hafnium molybdate (HfMo$_2$O$_8$) [P$\bar{3}$m1, trigonal], 2D form, 2 layers by LDA => electron effective mass 0.66 m_0
Li4Si2TeSe4S [Cm] by GGA-PBEsol => electron effective mass 0.55 m_0
HfZrS$_3$Se [C2/m, monoclinic], 2D form, 2 layers by HSEsol => electron effective mass 0.39 m_0
Bi$_3$SbGe$_2$O$_{10}$ [P1, triclinic] by GGA-PBEsol => electron effective mass 0.49 m_0
CsLuTe$_2$ [P6$_3$/mmc, hexagonal] by mBEEF => electron effective mass 0.47 m_0
CuCd$_2$GaTe$_2$S$_2$ [C2, monoclinic] by PBEsol+D3 => electron effective mass 0.08 m_0
MgCdTe2 [I-42d] by GGA-PBEsol => electron effective mass 0.12 m_0
GaSi2GeC3N [Pm] by GGA-PBEsol => electron effective mass 0.45 m_0
Cs2KLi3Se3O12 [Imm2] by GGA-PBEsol => electron effective mass 0.67 m_0
SrSbO$_3$ [C2/m, monoclinic] by PBEsol+D3 => electron effective mass 0.35 m_0
Sn2GeZnO4 [Pm] by SCAN+rVV10 => electron effective mass 0.34 m_0
ZnCd$_5$B$_2$P$_2$O$_{14}$ [P1, triclinic] by GGA-PBEsol => electron effective mass 0.41 m_0
SnSSe [C2/c, monoclinic], 2D form, 3 layers by r²SCAN+D3(BJ) (remark: doubtful) => electron effective mass 0.47 m_0
Cd$_5$OS$_4$ [I$\bar{4}$m2, tetragonal] by optPBE-vdW => electron effective mass 0.10 m_0
Tl$_3$SeF [P2$_1$/m, monoclinic] by BEEF-vdW => electron effective mass 0.28 m_0
Mo$_2$SSe$_2$Te [Cm, monoclinic], 2D form, 4 layers by r²SCAN+D3(BJ) => electron effective mass 0.57 m_0
germanium diiodide (GeI$_2$) [P6$_3$mc, hexagonal], 2D form, 4 layers by GLLB-SC => electron effective mass 0.23 m_0
Bi2Te3 [Pnma] by r²SCAN+D3(BJ) (remark: doubtful) => electron effective mass 0.22 m_0 [lab value: Bi2Te3 (tetradymite, R-3m): electron mass 0.58 m_e (density-of-states)]
VTe$_2$H [R3m, rhombohedral], 2D form, 2 layers by TASK => electron effective mass 0.58 m_0
KHBr$_2$ [P6$_3$/mmc, hexagonal] by r²SCAN => electron effective mass 0.44 m_0
ScSbSe$_2$S [Pm, monoclinic] by r²SCAN+D3(BJ) => electron effective mass 0.69 m_0
Cd$_2$Zn$_2$S$_3$Se [R3m, rhombohedral] by mBEEF => electron effective mass 0.18 m_0
YHBrI [P$\bar{3}$m1, trigonal], 2D form, 3 layers by r²SCAN+D3(BJ) => electron effective mass 1.35 m_0
MgAl$_2$Se$_4$ [R$\bar{3}$m, rhombohedral], 2D form, 1 layer by HLE17 => electron effective mass 0.22 m_0